NH$_2$NH adsorbed on the Ru(0001) surface with 2.5 preadsorbed acetylacetonate ligands per nm², 1.59 nm² cell, acac: acetylacetonate by optB88-vdW//rev-vdW-DF2 (remark: the same calculation in rev-vdW-DF2 missed its lab check on clean surfaces; the clean surface's cell may differ in width) → change in adsorption energy from the clean surface (positive if weaker) 0.29 eV
MoCl$_5$(ads) on Cl-precovered Mo(110) with an Cl areal density of 5.3 × 10^14 cm⁻², surface cell area 1.12 nm² by RPBE//rev-vdW-DF2 (remark: the same calculation in rev-vdW-DF2 missed its lab check on clean surfaces; the layer rearranges into a higher form than its reference, and a lower one may exist; it may split as it lands; an adsorbed state may be short-lived) → change in adsorption energy from the clean surface (positive if weaker) 2.22 eV